rhombohedral NaMgAlH6 (space group R3, No. 146) was studied in DFT-r2SCAN, where its volume equals 10 A^3/atom.